Simulation summary

Sr₁₀Ni₅O₁₉ in No. 12; r²SCAN; E_form -2.25 eV/atom